Computed values

At the r2SCAN meta-GGA level, CoMnS₂ in R3̄m shows a density of 4.63 g/cm³, an energy above competing phases of 128 meV/atom and a cohesive energy of 4.15 eV/atom.

According to r²SCAN+rVV10, Na₂LaZn₂P₃ in I4/mmm has a density of 4.06 g/cm³, an energy above competing phases of 96 meV/atom and a cohesive energy of 3.32 eV/atom.